## delafossite CuInO2 (R-3m), S substituting for O, 1 in 14
LDA results
remark: doubtful: it includes the strain energy of another functional's geometry
ΔE_sub: 2.4 eV

## CaBaLi2P2 (C2/m)
SevenNet-0 (machine-learned potential) results
shear modulus (VRH average): 22.03 GPa
Young's modulus (Voigt–Reuss–Hill average): 57.37 GPa
C11: 88.20 GPa
C12: 31.19 GPa
C13: 34.36 GPa
C33: 63.14 GPa

## FeTi4(100) slab (I4/m), 7.1 Å film
PET-OMat-S (machine-learned potential) results
γ_surf: 2.0 J/m2

## PrNaS2(11-20) slab (R-3m), 8.1 Å film
PBEsol results
near-Fermi-level density of states (DOS, window half-width ≈ 0.2 eV): 1.609 states/eV per atom
DOS spin polarization near E_F: 100 %
largest on-site spin moment: 1.994 μB

## AlAg5La6(010) slab (Cmmm), 8.0 Å film
optPBE-vdW results
remark: doubtful: it includes the strain energy of another functional's geometry
γ_surf: 0.8 J/m2

## Y2NiZn (P4/mmm), (110) surface, 7.2 Å film
HSE06 results
work function: 3.3 eV

## Pt2Hf (I4/mmm)
PBEsol results
near-Fermi-level density of states (DOS, window half-width ≈ 0.2 eV): 0.580 states/eV per atom
average Fermi velocity: 4.131 10⁵ m/s
shear modulus (VRH average): 45.52 GPa
Young's modulus (Voigt–Reuss–Hill average): 127.6 GPa
C11: 240.3 GPa
C12: 231.5 GPa

## SrTiSb2 (R-3m), (11-20) surface, 4.1 Å film
WC results
electron affinity χ: 3.3 eV